| Formula | System | Method | Remark | Result |
|---|---|---|---|---|
| P at the Σ11 (113)[11̄0] symmetric tilt grain boundary of fcc Cu | one solute atom per 0.85 nm² | r2SCAN | this method missed its lab check | solute segregation energy to the lowest-energy site from a substitutional site in bulk Cu (negative if bound) -0.25 eV |
| interfacial Ru in the Cu(111)/Si₃N₄(0001) coincidence interface (beta polymorph of Si₃N₄) | most stable interstitial site, one solute atom per 0.50 nm², matched at 9:1 surface cells, rotated by 0°, Si3N4 strained by -0.3% and -0.3% | r2SCAN | not checked against measurements; an idealized interface, with no sites tried inside the Si3N4 | energy of the segregated solute minus that of the solute on a substitutional site in bulk Cu 0.56 eV |
| Ag at the Cu(111)/Ta₂N(0001) coincidence interface (trigonal Ta₂N, Ta-terminated) | substituting on the most compressed Cu site, one solute atom per 0.72 nm², matched at 13:9 surface cells, rotated by 13.9°, Ta2N strained by -1.2% and -1.2% | r2SCAN | not checked against measurements; an idealized interface, with no sites tried inside the Ta2N | energy of the segregated solute minus that of the solute on a substitutional site in bulk Cu 0.54 eV |
| interfacial S in the Cu(111)/TaN(111) coincidence cell (rocksalt TaN terminated by Ta) | one solute atom per 0.72 nm², matched at 13:9 surface cells, rotated by 13.9°, TaN strained by -2.3% and -2.3% | RPBE | not checked against measurements; an idealized interface, with no sites tried inside the TaN; the partner has distorted | solute segregation energy to the lowest-energy site from a substitutional site in bulk Cu (negative if bound) -1.01 eV |